First-principles data

O vacancy with added H near the amorphous HfO2/amorphous In2O3 interface, 1.3 Å from interface 1 on the amorphous In2O3 side
functional: r²SCAN
remark: one site in one model; shallow levels aren't counted; the passivant doesn't stay bonded at the defect; its depth differs with its charge
stable charge state q for any E_F in the a-In2O3 gap: 3 e